Computed values

PET-OMAD-S (machine-learned potential) run on AlB₂P₂As [I4̄m2], uniaxially strained by +1.5% along [001] finished: volume = 15 Å³/atom